Calculated properties

amorphous Al2O3 with 7.2 F per nm², surface Al atom (bonded to 2 F and O, and to F of the adsorbate; level with the adsorbate-free surface's top heavy atom) beside reacted CF2 (split into CF (on Al and O) and F (on Al)), coverage 0.90 per nm² / PBEsol ΔSCF on r2SCAN+rVV10 geometries (remark: its lab check passed, but had no case like this; one small patch, and a learned potential made the glass; the surface is metastable, as it has a lower form; its calibration, in a metal, may not carry over; other products may be lower) / EB(Al 2p3/2) (adsorbate-free surface E_vac = 0, calibrated to one experimental line) 81.06 eV
one Nb adatom at the triangular-microfaceted B step of the Cu(111) surface / DFT-PBEsol (remark: the same calculation in r2SCAN+rVV10 missed its lab check on barriers; the adatom is metastable, as it's lower once it enters or rearranges the surface; functionals disagree on its spin) / upper-terrace surface diffusion activation energy, hop mechanism 0.042 eV / hop barrier for an adatom attached at the step's foot, moving along the step 0.266 eV / descent saddle-point energy for the hop mechanism, relative to the upper-edge adsorption site 0.991 eV / saddle-point energy for hopping down the step relative to the terrace-diffusion saddle point 0.949 eV / step-edge exchange barrier for downward transport, referenced to the adatom at the upper edge 0.030 eV / Schwoebel barrier for exchange at the step edge (descent saddle less terrace saddle) -0.012 eV
dissociation of adsorbed Si2Cl6 into 2 adsorbed SiCl3 on the Si-terminated TaSi2(10-12) surface precovered with 5.2 I per nm², 1.53 nm² cell / harmonic transition-state theory on optB88-vdW//rev-vdW-DF2 (remark: the same calculation in rev-vdW-DF2 missed its lab check on clean surfaces' barriers; only an estimate, as no saddle converged; may be too fast, as any rise to the separated fragments isn't counted) / log10(kf/s⁻¹) at 200 °C -8.5 / log10(kf/s⁻¹) at 300 °C -4.5 / log10(kf/s⁻¹) at 400 °C -1.7 / log10 of the reactive uptake coefficient at 300 °C, excluding site blocking by the layer -15.1
HfO2 (Pca21), Si on Hf's site next to interstitial O, charge -1, spin 1/2, about C1 symmetry, nucleus: O with 1 O at 1.98 Å and 3 Hf at 2.03 to 2.19 Å, 1.98 Å from the atom with the most spin / r2SCAN on HSE06 geometries (remark: this charge is never the stable one; the electron may be partly the host's own) / electric quadrupole interaction constant eQV_zz/h of O-17 -6.18 MHz / spin-up minus spin-down electron count in the atom's Voronoi cell 0.447 electrons
single Sn adatom at a close-packed step on the Ta(110) surface / transition-state theory on PBEsol (remark: the same calculation in r2SCAN+rVV10 missed its lab check on barriers) / terrace hopping rate per path at 25 °C 7.8e+07 s⁻¹ / terrace hopping rate per path at 100 °C 5.6e+08 s⁻¹ / terrace hopping rate per path at 250 °C 5.2e+09 s⁻¹ / terrace hopping rate per path at 400 °C 1.8e+10 s⁻¹
SiO2(101) (α-cristobalite, single SiOH: 4.9 nm⁻²), surface O atom (bonded to H and Si, and to Ni of the adsorbate; 0.1 Å below the adsorbate-free surface's top heavy atom) beside the adsorbed product of the step O-H* + Ni(acac)2 → O-Ni(acac)* + Hacac, coverage 0.61 per nm² / r2SCAN+rVV10 (remark: the product may have lower forms) / O–H bond length 0.97 angstrom / O–Si bond length 1.66 angstrom / length of the O-Ni bond to the adsorbed species 2.09 angstrom
amorphous In-Ga-Zn oxide (In:Ga:Zn = 1:2:1), O atom (bonded to 2 In and 2 Ga; 3.63 Å from the defect) at an O vacancy (charge 0; the missing O was bonded to 2 In, 1 Ga and 1 Zn; nearest metals Zn at 1.7 Å, In at 2.1 Å, In at 2.1 Å, Ga at 2.5 Å and In at 3.3 Å) / LAK on r2SCAN geometries (remark: such values missed their lab check; a learned potential made the glass) / ¹⁷O quadrupolar coupling constant C_Q 1.95 MHz
clean Si(001)-2x1, reaction PH2C(CH3)3(g) → PHC(CH3)3* + H* (dissociative adsorption) at facing atoms of two dimer rows (bare Si and bare Si), 2.36 nm² cell / transition-state theory on r2SCAN+rVV10 (remark: this method missed its lab check on barriers; a state with two lone dangling bonds may have a lower, spin-polarized form) / log10 k (s⁻¹) for barrier crossing from the adsorbed state, 400 °C 9.7 / log10 k (s⁻¹) for barrier crossing from the adsorbed state, 600 °C 10.5 / log10 k (s⁻¹) for barrier crossing from the adsorbed state, 800 °C 11.0 / log10 k (s⁻¹) for barrier crossing from the adsorbed state, 1000 °C 11.3
HfI4 + HBr → HfBrI3 + HI (gas-phase protonolysis) / transition-state theory with Eckart tunneling on CCSD(T)//ωB97X-D3(BJ) (remark: the same calculation in ωB97M-V missed its lab check on rates; its basis overbinds saddles with such heavy atoms, so the barrier is probably too low) / common logarithm of the high-pressure limiting rate coefficient in cm³ molecule⁻¹ s⁻¹ at 100 °C -16.0 / common logarithm of the high-pressure limiting rate coefficient in cm³ molecule⁻¹ s⁻¹ at 200 °C -15.2 / common logarithm of the high-pressure limiting rate coefficient in cm³ molecule⁻¹ s⁻¹ at 300 °C -14.6 / common logarithm of the high-pressure limiting rate coefficient in cm³ molecule⁻¹ s⁻¹ at 400 °C -14.2
interstitial Co in a bond-switching model of normal-density amorphous SiO2, mean over cells' lowest sites / DFT (r2SCAN) (remark: not checked against measurements; the glass is a bond-switching model; charge or spin leaves the guest in some cells; inside a band) / E(+3/+2) - E_VBM -1.47 eV
hexagonal hafnium (P63/mmc, no. 194), lithium diffusion by exchange with a vacancy, on Hf's site, paired with a vacancy of Hf / PBEsol on r2SCAN geometries (remark: the same calculation in r2SCAN missed its lab check on differences between solutes) / intrinsic diffusion activation energy (equilibrium vacancies) 3.17 eV / diffusion activation energy at constant vacancy concentration 0.82 eV
amorphous indium gallium zinc oxide with an atomic ratio of In:Ga:Zn = 5:1:3, In atom (neighbours O at 2.05, 2.11, 2.15 and 2.18 Å; H at 1.77 Å; nearest metal Zn at 3.18 Å; 1.77 Å from the defect) at interstitial H (charge -1; as H on metal; nearest metals In at 1.8 Å, In at 2.0 Å, Zn at 2.5 Å, Zn at 2.7 Å and In at 2.9 Å) / LAK on r2SCAN geometries (remark: such values missed their lab check, which had only other elements; a learned potential made the glass; usually not the lowest form at this charge; the sign means little, as η is near 1) / QCC C_Q for In-115 -351 MHz / electric field gradient asymmetry parameter 0.90
gallium zinc oxide (amorphous, 1 Ga per 2 Zn), O atom (of those within 4 Å) whose 1s level changes most at an O vacancy (charge +2) / LAK with a full core hole on r2SCAN geometries (remark: such values missed their lab check; a learned potential made the glass; most sites include a lasting rearrangement of the glass) / average shift in the center of gravity of the O K-edge absorption spectrum relative to the same atom without the defect (31 sites) -0.08 eV / defect-induced shift of the O K-edge XAS centroid for the same atom (lowest of 31 sites) -0.76 eV / ΔE_centroid (O K-edge XAS, same atom with defect minus without, max over 31 sites) 0.50 eV / site-to-site variation in the centroid shift of the oxygen K-edge absorption spectrum (1σ, 31 sites) 0.25 eV / ⟨ΔE_centroid⟩ (O K-edge XAS, same atom with defect minus without, mean over the 5 sites bonded to 2 Ga and 1 Zn) -0.09 eV / ⟨ΔE_centroid⟩ (O K-edge XAS, same atom with defect minus without, mean over the 4 sites bonded to 2 Ga and 2 Zn) -0.09 eV
gallium nitride, cadmium at the gallium position paired with cadmium at the gallium position (Cd_Ga–Cd_Ga), charge +1, spin 3/2, about C1 symmetry, nucleus: Ga with 4 N at 1.90 to 1.96 Å, 4.09 Å from the atom with the most spin / r2SCAN on HSE06 geometries / ⁶⁹Ga nuclear quadrupole coupling eQV_zz/h 12.8 MHz / spin-up minus spin-down electron count in the atom's Voronoi cell -0.002 electrons
indium zinc oxide (amorphous, 1 In per 3 Zn), O atom (of a hydroxyl; neighbours Zn at 2.04 Å (which has 4 O), Zn at 2.07 Å (4 O), In at 2.31 Å (6 O); H at 1.005 Å; 1.01 Å from the defect) at interstitial H (charge +1; as a hydroxyl; nearest metals Zn at 2.2 Å, Zn at 2.5 Å, In at 2.7 Å, In at 2.8 Å and Zn at 2.8 Å), 1 eV broadening, energy scale calibrated to ZnO's measured peak / LAK with a full core hole on r2SCAN geometries (remark: not checked against measurements; a learned potential made the glass) / O K-edge peak absorption cross section (single peak) 1.19 Mb
interstitial Zr atom in amorphous hydrogenated silicon nitride, a-SiN:H, containing 20 at.% H, charge +4, mean over cells' lowest sites / DFT (r2SCAN) (remark: this method missed its lab check; the glass is a bond-switching model) / separation of the zirconium atom from its closest neighbor 2.06 angstrom
Ruddlesden-Popper Sr5Ti4O13 supercell (2 f.u.) in which Zr replaces 1 of the Ti atoms, stress-free, space group C2, the ideal Ruddlesden-Popper cell's axes a ≤ b, single domain at 0 K and fixed strain / DFT (LDA) (remark: the same calculation in r2SCAN+rVV10 missed its lab check; a very soft mode makes the permittivity uncertain along one axis; functionals disagree on whether it's polar) / minimum eigenvalue of the total (electronic + ionic) dielectric tensor 48.6 / intermediate principal static relative permittivity 238 / static dielectric constant εs (largest principal component) 249
P out-diffusion at the stepped Ir(211) surface, 1.4 P atoms/nm², from its most stable site up to 2.15 Å deep to that on the surface / BEEF-vdW + harmonic transition-state theory on rescaled rev-vdW-DF2 geometries and vibrations (remark: not checked against measurements; a host atom moved far off its site; metastable, as a structure with a displaced host atom lies lower; the saddle leads to a state with a displaced host atom) / rate constant at 200 °C expressed as log₁₀(k/s⁻¹) 12.0 / rate constant at 300 °C expressed as log₁₀(k/s⁻¹) 12.2 / rate constant at 400 °C expressed as log₁₀(k/s⁻¹) 12.3
amorphous In-Ga-Zn oxide (In:Ga:Zn = 3:1:1), In atom (bonded to 6 O; 3.72 Å from the defect) at an O vacancy holding one H (charge +1; as H on metal; the missing O was bonded to 2 In, 1 Ga and 1 Zn; nearest metals Ga at 1.7 Å, In at 2.2 Å, In at 2.3 Å, Zn at 2.7 Å and Ga at 3.2 Å) / HSE06 on r2SCAN geometries (remark: such values missed their lab check, which had only other elements; a learned potential made the glass; includes a lasting rearrangement of the glass) / QCC C_Q for In-115 255 MHz
Pca21-phase HfO2 doped with 12.5% Gd and 6.25% Si (cation-site basis) and containing 3.12% compensating O vacancies (O-site basis), stress-free, one quasi-random Hf26Gd4Si2O62 cell, uniform polarization reversal through the tetragonal structure / r2SCAN+rVV10 (remark: the polar phase is strongly distorted; includes an atom's hop to another site; the tetragonal structure is distorted; 4f levels left out) / V‡ per cation site 33.42 Å³ / computed band gap (at the transition state) 4.2 eV
silyl-transfer reaction RuOF4 + SiH2Cl2 → RuO(SiHCl2)F3 + HF in the gas phase / transition-state theory with Eckart tunneling on CCSD(T)//ωB97X-D3(BJ) (remark: not checked against measurements; its basis overbinds saddles with such heavy atoms, so the barrier is probably too low) / common logarithm of the high-pressure limiting rate coefficient in cm³ molecule⁻¹ s⁻¹ at 100 °C -31.4 / common logarithm of the high-pressure limiting rate coefficient in cm³ molecule⁻¹ s⁻¹ at 200 °C -27.9 / common logarithm of the high-pressure limiting rate coefficient in cm³ molecule⁻¹ s⁻¹ at 300 °C -25.5 / common logarithm of the high-pressure limiting rate coefficient in cm³ molecule⁻¹ s⁻¹ at 400 °C -23.8
Mn substituting for Ir at the coincidence interface of IrAl(110) with Ta-terminated WC-type TaN(0001), one solute atom per 1.14 nm², matched at 9:16 surface cells, rotated by 5.9°, TaN strained by -0.4% and -4.2% / RPBE (remark: the same calculation in r2SCAN missed its lab check; an idealized interface, with no sites tried inside the TaN; the conductor would break within itself first) / Δ(2γ_int) per solute atom in the Rice-Wang model, solute on the TaN fracture surface (negative = embrittling) 0.52 eV
hydroxylated wz-ZnO(0001) (5.6 μ-OH nm⁻²), F atom (in ClF2; bonded to Cl; accepting an H bond from O) of reacted ClF3 (split into ClF2 (on O and Zn) and F (on Zn)), coverage 0.92 per nm² / r2SCAN on r2SCAN+rVV10 geometries (remark: the slab has an unscreened polarization field; other products may be lower; less sure, as electrons probably drifted into a level that the hole pulls down) / Bader charge of F with the core hole (hole charge included) 0.04 e / adsorbate Bader electron gain in the core-hole state (overstates charge transfer) 0.42
amorphous In-Zn oxide (In:Zn = 1:5), Zn atom (with a share of the trapped electrons; neighbours O at 1.91 and 2.03 Å; nearest metal Zn at 2.34 Å; 2.6 Å from the defect) at interstitial H (charge -1; as a hydroxyl; nearest metals Zn at 2.3 Å, Zn at 2.3 Å, Zn at 2.6 Å, In at 2.6 Å and In at 2.6 Å) / r2SCAN ΔSCF (remark: not checked against measurements; a learned potential made the glass; metals trap two of the electrons, and in HSE06 such forms are almost never as stable as charge +1; without the cell's charged background, about 0.2 eV higher per unit of positive charge) / core-electron binding energy shift ΔCEBE of Zn 2p from the Zn mean in the defect-free film 0.66 eV